Calculated properties

Formula & System & Functional & Remark & Isotropic ¹¹B hyperfine coupling a [MHz] & Axial ¹¹B hyperfine coupling b (A∥ = a + 2b) [MHz] \\
\hline
h-BN & B antisite on the N site, at the measured lattice, charge -1, spin 1/2, about C3v symmetry, nucleus: B with 3 B at 1.57 Å, part of the defect and with the most spin & r²SCAN on HSE06 geometries & in a test radical the isotropic part was over 25% off the all-electron value & 42.2 & 25.3 \\